First-principles data

[DFT-PBEsol] TlInF6 [R-3]: ΔEf = -2.13 eV atom⁻¹
[VASP (PBEsol)] strained GaAs:Ge with N_Ge = 4×10¹³ cm⁻³ and ε = +0.15% (remark: the next with an even envelope): next-level splitting = 4.96 meV